FeK2Ge3Se8 [P2_1] | MS2 | site-resolved spin magnetic moment of Fe: 3.25 μ_B